DFT results

compound  symmetry  case  method  result
Co2Mo2W  No. 107  -  r²SCAN  volume 13.7 Å³ per atom
Al6Co5  No. 71  +1.6% [100] uniaxial strain  HSE12s  volume 12.0 Å³ per atom
C2H6Cd  No. 14  -  DD-RSH-CAM  calculated band gap 6.24 eV
MoTa4Si3C8  No. 156  -  WC  density of states within about 0.4 eV of the Fermi level 0.428 states/eV per atom